First-principles data

wurtzite ZnO (P63mc), K on Zn's site, charge 0, spin 1/2, about Cs symmetry, nucleus: Zn with 4 O at 1.93 to 2.04 Å, 2.04 Å from the atom with the most spin, mean of 2 alike / r2SCAN on HSE06 geometries / quadrupole coupling eQVzz/h of ⁶⁷Zn 19.0 MHz / net spin on the atom (in its Voronoi cell) 0.006 electrons